Simulation summary

Compound & Symmetry & System & Functional & Remark & Result \\
\hline
breakdown of Co(CO)2(NO) already adsorbed on cobalt (0001) into Co(CO)2* and NO* & - & - & r2SCAN+rVV10//rev-vdW-DF2 & this method puts whole depositions too far uphill; a ligand is bound by another atom than usual & reaction energy (each species adsorbed separately) 0.13 eV \\
cubic Y2O3 & Ia-3 & Zn on Y's site, charge +2, spin 3/2, on the Y site with 6 O at a mean 2.28 Å, about C3 symmetry & PBEsol on HSE06 geometries & a lower, rearranged state exists; the ground state is unsure & net spin on all the O atoms 3.06 electrons; net spin on all the Y atoms -0.06 electrons; net spin on all the Zn atoms 0.00 electrons \\
amorphous indium zinc oxide with an atomic In:Zn ratio of 1:3 & - & nearest metal to an H on metal at an O vacancy holding one H (charge -1; with two electrons trapped on metals) & DFT-r2SCAN & such values missed their lab check; a learned potential made the glass; most sites may ionize in a larger cell; some sites aren't minima in HSE06; some sites include a lasting rearrangement of the glass; most sites are probably less stable than at charge +1 & size of the quadrupole coupling C_Q of ⁶⁷Zn (mean over 23 sites where that is Zn) 20.7 MHz; size of the quadrupole coupling C_Q of ⁶⁷Zn (lowest of 23 sites where that is Zn) 11.4 MHz; size of the quadrupole coupling C_Q of ⁶⁷Zn (highest of 23 sites where that is Zn) 33.9 MHz; scatter (1σ) of the size of the quadrupole coupling C_Q of ⁶⁷Zn (over 23 sites where that is Zn) 5.9 MHz \\
a bilayer of GaSe-type GaInSe2 (Se-Ga-In-Se from the bottom) on GaSe-type GaInSe2 (Se-In-Ga-Se from the bottom) in AbbA BccB stacking & - & sites lettered from the bottom, anions in capitals & optB86b-vdW & not checked against measurements & electrostatic potential step (vacuum above minus below) -22.0 mV; interlayer shear mode of rigid layers 13.7 cm-1; interlayer breathing mode of rigid layers 23.9 cm-1; mean electrostatic potential at the upper layer's atoms minus the lower's -22.8 mV \\
outward O diffusion at NiSi(010) (Ni/Si termination) & - & axes b < a < c, 1.7 O atoms/nm², from its most stable site up to 2.15 Å deep to that on the surface & r2SCAN+rVV10 + harmonic transition-state theory on rescaled rev-vdW-DF2 geometries and vibrations & not checked against measurements; a whole plane shifted sideways, so it may depend on the slab's size; a lower route may have been missed; rough, as the saddle is mainly a motion of other atoms & log10 of the rate constant in s⁻¹ (200 °C) 7.0; log10 of the rate constant in s⁻¹ (300 °C) 8.1; log10 of the rate constant in s⁻¹ (400 °C) 8.8 \\
amorphous indium zinc oxide with an atomic In:Zn ratio of 1:5 & - & Zn atom (bonded to 4 O; 3.56 Å from the defect) at interstitial H (charge -1; as a hydroxyl; nearest metals Zn at 2.4 Å, Zn at 2.4 Å, Zn at 2.6 Å, Zn at 2.8 Å and In at 2.9 Å) & LAK on r2SCAN geometries & such values missed their lab check; a learned potential made the glass; it may ionize in a larger cell; metals trap two of the electrons, and in HSE06 such forms are almost never as stable as charge +1 & quadrupole coupling C_Q of ⁶⁷Zn 19.4 MHz \\
the reaction NO* → N* + O* on Al-terminated NiAl(100) & - & - & r2SCAN+rVV10//rev-vdW-DF2 & not checked against measurements & reaction energy (each species adsorbed separately) -2.88 eV \\
polar orthorhombic (Pca21) HfO2 with Gd on 6.25% of the cation sites and compensating vacancies on 1.56% of the O sites & - & (111) film at -2% biaxial strain, one quasi-random Hf30Gd2O63 cell, uniform polarization reversal with the polar and spacer layers swapping roles & r2SCAN+rVV10 & 4f levels left out & volume per cation site (at the transition state) 33.11 Å³; theoretical band gap (at the transition state) 4.10 eV \\
amorphous Ga-Zn oxide (Ga:Zn = 1:2) & - & Zn atom (neighbours O at 1.87, 1.88 and 1.99 Å; nearest metal Zn at 2.84 Å; 2.83 Å from the defect) at an O vacancy (charge +2; the missing O was bonded to 2 Ga and 1 Zn; nearest metals Zn at 2.8 Å, Ga at 2.9 Å, Ga at 3.0 Å, Zn at 3.0 Å and Ga at 3.3 Å) & HSE06 on r2SCAN geometries & such values missed their lab check; a learned potential made the glass; includes a lasting rearrangement of the glass & quadrupole coupling C_Q of ⁶⁷Zn 52.8 MHz; field-gradient asymmetry η 0.55 \\
bare (0001) facet of β-phase Si3N4 & - & band of the symmetric N-C stretch of CH3 bonded to N (mixed with the rock of CH3 bonded to N; Si-N stretch of N bonded to two C and Si; one mode per cell) at the reacting site after the step SiMe3(NMe2) → SiMe3* + NMe2*, 1.5 nm² cell & rev-vdW-DF2 & the product may have lower forms & mean length of the stretching bonds 1.457 Å \\
hydroxylated α-cristobalite SiO2(101) (single silanols, 4.9 OH/nm²) & - & C atom (in C6H18N3V; bonded to 3 H and N; one of 6 alike) of the adsorbed product of the step O-H* + V(NMe2)4 → O-V(NMe2)3* + HNMe2, coverage 0.61 per nm² & r2SCAN on r2SCAN+rVV10 geometries & the product may have lower forms & Bader charge of C (ground state) 0.35 e; Bader charge of C (with the core hole, counting its charge) -0.78 e; adsorbate's gain of Bader electrons with the core hole (which overstates the charge transfer) 0.08; range of the initial-state C 1s shifts over the like atoms (highest less lowest) 0.23 eV \\
hexagonal palladium silicide & P-62m & Pt impurity, rich limits set by the pure elements or spontaneous vacancies, ignoring other compounds & DFT-r2SCAN & not checked against measurements; this route is in doubt & equilibrium activation energy of diffusion as an interstitial, from its most stable site (Pd-rich) 2.08 eV; equilibrium activation energy of diffusion as an interstitial, from its most stable site (Si-rich) 2.97 eV \\
bixbyite In2O3(111) slab with 6.8 H adatoms per nm² on its originally bare surface & - & 1.78 nm² cell & r2SCAN+rVV10 & a rebuilt layer, which a real surface needn't reach; electrons probably enter the slab's conduction band, so it's sensitive to the cell and method & shift of the vacuum level from the unmodified surface (against the potential deep in the slab) -1.18 eV \\
amorphous InGaZnO4 with a low mass density of 4.75 g cm⁻³ & - & O atom (bonded to 2 Ga and 1 Zn; 2.95 Å from the defect) at an O vacancy with one H 4.1 Å away (charge +1; as H on metal; the missing O was bonded to 2 Ga and 1 Zn; the metals nearest to the vacant site are Zn at 2.0 Å, Ga at 2.5 Å, Ga at 3.3 Å, In at 3.6 Å and In at 3.7 Å) & HSE06 on r2SCAN geometries & such values missed their lab check; a learned potential made the glass; includes a lasting rearrangement of the glass & quadrupole coupling C_Q of ¹⁷O 4.80 MHz \\
cubic indium aluminum phosphide InAl3P4 & P-43m & Zr-for-Al substitution, an ordered alloy, with the pure elements as reservoirs & rev-vdW-DF2 with HSE06 band edges & not checked against measurements & formation energy with Fermi level in mid gap 0.77 eV; most stable charge with Fermi level in mid gap 1 e \\
monoclinic hafnium oxide & - & Cu at an interstitial site neighboring a Sc-for-Hf substitution, net spin 1 μB at charge -1 and 0 μB at charge -2 & HSE06 + one-dimensional multiphonon theory & one charge is never the lowest (negative U); such values missed their lab check badly, and real capture can be far faster & direct multiphonon capture cross-section at 300 K (electron capture at charge -1) 2.1e-16 cm²; direct multiphonon capture cross-section at 150 K (electron capture at charge -1) 6e-17 cm²; direct multiphonon capture cross-section at 450 K (electron capture at charge -1) 3.3e-16 cm²; direct multiphonon capture coefficient at 300 K (electron capture at charge -1) 1.9e-09 cm³/s; activation energy of the capture cross-section near 300 K (electron capture at charge -1) 0.04 eV \\
In substituting for As near the interface between HfO2 and In-terminated InAs(001) & - & 1.1 Å into the InAs from interface 2, the lower cation-terminated (001) face of InAs against HfO2, at a site bonded to 4 In & DFT-HSE06 & one site in one model; one charge is only metastable; includes a wider rearrangement of the stack; not converged with the cell's size; this method missed its lab check & transition level above valence band of amorphous HfO2 (+4/+2) 2.51 eV; transition level below conduction band of amorphous HfO2 (+4/+2) 3.04 eV; transition level above valence band of InAs (+3/+2) -0.10 eV; transition level below conduction band of InAs (+3/+2) 0.34 eV; transition level above valence band of amorphous HfO2 (+3/+2) 2.05 eV; transition level below conduction band of amorphous HfO2 (+3/+2) 3.51 eV \\
tetragonal indium aluminum phosphide InAlP2 & P-4m2 & Sb-for-Al substitution & DFT-r2SCAN & - & Bader charge of the Sb atom (defect charge +2) 0.89 e; Bader charge of the Sb atom (defect charge +1) 0.82 e; Bader charge of the Sb atom (defect charge 0) 0.79 e; Bader charge of the Sb atom (defect charge -1) 0.53 e \\
M-phase (P21/c) ZrO2 (111) film with 6 layers of metal ions and vacuum on both sides & - & bare, doped with 2 La for Zr and 1 O vacancy per 49 Å² cell, dopants in the second cation layer & one-shot HSE06 on r2SCAN+rVV10 orbitals and geometries & the same calculation in r2SCAN+rVV10 missed its lab check & segregation energy from the film's middle (negative if favorable) -0.706 eV per La \\
the aqueous cleavage of the Si-N bond of Si(OPO(OH)2)(OH)2-NHSiH3 (a cluster model of nitride in phosphoric acid) by H2F3⁻ & - & 3 further explicit waters, etchant at 1 mol/L, associative path & PBE0-D3(BJ)/SMD//B3LYP-D4 & this method missed its lab check; ωB97M-V's Si-N barriers are far below those from measured etch rates & Gibbs energy barrier at 25 °C (largest rise from the reactants or any minimum reached first) 28.4 kJ/mol; log10 of the Eyring rate per bond in s⁻¹ (25 °C, 1 mol/L of etchant) 7.8 \\
amorphous indium gallium oxide with an atomic In:Ga ratio of 2:1 & - & O atom (bonded to 3 In; 3.32 Å from the defect) at an O vacancy (charge 0; the missing O was bonded to 1 In and 2 Ga; nearest metals In at 1.5 Å, Ga at 1.9 Å, In at 3.2 Å, Ga at 3.2 Å and Ga at 3.4 Å) & LAK on r2SCAN geometries & such values missed their lab check; a learned potential made the glass; includes a lasting rearrangement of the glass & quadrupole coupling C_Q of ¹⁷O 4.91 MHz \\
monoclinic gallium oxide & - & Mg-for-Ga substitution neighboring an In-for-Ga substitution, charge 0, spin 1/2, on the Ga site with 6 O at a mean 2.00 Å and the Ga site with 6 O at a mean 2.00 Å, about C1 symmetry, nucleus: Mg with 6 O at 1.97 to 2.16 Å, part of the defect, 2.13 Å from the atom with the most spin & DFT-HSE06 & the isotropic part lacks core polarization & isotropic ²⁵Mg hyperfine coupling a 1.98 MHz; axial ²⁵Mg hyperfine coupling b (A∥ = a + 2b) -0.28 MHz \\
V3Si in the amorphous state & - & melt-quenched, begun with parallel moments & DFT-PBEsol & a learned potential made the glass & shortest distance from Si to the nearest Si 2.24 Å; shortest distance from Si to the nearest V 2.27 Å; shortest distance from V to the nearest V 2.24 Å \\
bare TiO2(110) in the rutile structure & - & ordered monolayer of the thiol C11H25NS (R-SH → RS* + H*, R = 11-aminoundecyl, H* on a surface anion), 5.23 molecules per nm², 2 per cell & rev-vdW-DF2 & this kind of calculation missed its lab check; sensitive to the slab's thickness; not every molecule is bonded to the surface; protons moved, so the layer isn't quite the equation's product & monolayer thickness (from the uncoated surface's top atom to the molecules', not counting H) 15.5 Å \\
the gas-phase oxidative addition NiCl2 + SiHCl3 → NiH(SiCl3)Cl2 & - & - & PW6B95-D3(BJ) on a saddle from the learned potential OrbMol-v2 & not checked against measurements; DFT didn't confirm this saddle; a far lower saddle may exist & transition-state electronic energy relative to the separated reactants (quintet path, step 1 of 2) 463.0 kJ/mol; transition-state electronic energy relative to the separated reactants (quintet path, step 2 of 2) 401.7 kJ/mol \\
In-Ga-Zn oxide (amorphous, 2:1:1 metal atomic ratio) & - & O atom (bonded to 2 In and 2 Zn; 3.11 Å from the defect) at an O vacancy with one H 2.6 Å away (charge -1; as H on metal; the missing O was bonded to 2 In and 2 Zn; the metals nearest to the vacant site are Zn at 1.6 Å, In at 1.9 Å, In at 2.1 Å, Zn at 2.5 Å and Zn at 3.5 Å) & DFT-r2SCAN & such values missed their lab check; a learned potential made the glass; metals trap two of the electrons, and in HSE06 such forms are almost never as stable as charge +1 & quadrupole coupling C_Q of ¹⁷O -3.41 MHz; field-gradient asymmetry η 0.48 \\
reaction ScCp3* → ScCp2* + (Cp)* on Al/Sc-terminated Al3Sc(111) precovered with 3.4 C2H5 per nm² & - & 2.03 nm² cell & rev-vdW-DF2 & this method missed its lab check on clean surfaces' barriers; the layer rearranges into a higher form than its reference, and a lower one may exist; any barrier to entering the layer is left out; only an estimate, as no saddle converged & energy of the transition state relative to the gas-phase reactant -0.87 eV \\
YF3(010) & - & ligand transfer F* + AlCl(CH3)2 → Cl* + AlF(CH3)2, which hands Cl to a top Y atom (originally bonded to 8 F), 1.66 nm² cell & ωB97M-V//r2SCAN+rVV10 & r2SCAN+rVV10 missed its lab check on barriers; a higher saddle may lie on the way; a lower path may exist & activation barrier (from the adsorbed state) 0.28 eV; transition-state energy (relative to the separated reactants) -1.28 eV; reverse barrier (from the adsorbed products) 0.78 eV; overall barrier (largest rise from any state to a later one, desorption included) 1.93 eV \\
cubic niobium carbide & Fm-3m & vacancy-assisted Bi migration, on C's site, paired with a vacancy of C & RPBE on r2SCAN geometries & the same calculation in r2SCAN missed its lab check; the ideal crystal is unstable in this method & activation energy of diffusion at a fixed vacancy concentration 3.12 eV \\
individual Ta adatom on Au(111) at +1.5% (tensile) in-plane biaxial strain & - & - & transition-state theory on RPBE & not checked against measurements; the adatom is metastable, as it's lower once it enters or rearranges the surface; the prefactor is assumed, and may be tenfold off & rate per path of hopping in the easiest direction (25 °C) 1e+11 s⁻¹; rate per path of hopping in the easiest direction (100 °C) 2.9e+11 s⁻¹ \\
rutile tin dioxide & - & vanadium-for-Sn substitution, net spin 1 μB at charge +2 and 0 μB at charge +1 & DFT-HSE06 & such values missed their lab check & effective phonon energy (charge +2, along the +2/+1 configuration coordinate) 26 meV; relaxation energy (charge +1, from the geometry of charge +2) 1.27 eV; Huang Rhys factor (charge +1, from the geometry of charge +2) 41; effective phonon energy (charge +1, along the +2/+1 configuration coordinate) 26 meV; emission width at 0 K (electron capture at charge +2) 0.49 eV \\
amorphous In-Ga-Zn oxide (In:Ga:Zn = 10:1:1) & - & In atom (with a share of the trapped electrons; neighbours O at 2.08, 2.11, 2.14 and 2.30 Å; nearest metal In at 2.86 Å; 1.54 Å from the defect) at an O vacancy (charge 0; the missing O was bonded to 4 In; nearest metals In at 1.5 Å, In at 1.9 Å, In at 2.4 Å, In at 2.6 Å and In at 3.7 Å) & LAK ΔSCF on r2SCAN geometries & not checked against measurements; a learned potential made the glass; includes a lasting rearrangement of the glass & core-level In 3d binding-energy shift (relative to its element's mean in the defect-free film) -0.34 eV \\